DFT results

## SiO2 on Si(001) (model 3), Si atom (bonded to 2 O at 1.64 to 1.92 Å and 2 Si at 2.35 to 2.38 Å; 4.1 Å from the defect's centre; 0.9 Å into the Si from the interface) at a Si vacancy (charge 0; 0.6 Å into the Si from the interface) in a stack
HSE06 ΔSCF results
remark: atoms' shifts narrowly missed their lab check; one small model of the interface; includes a wider rearrangement of the stack; atoms move off their sites; the frozen core made Si's shifts 12% too large in test molecules
ΔBE (Si 2p, same atom, with defect minus without): 0.25 eV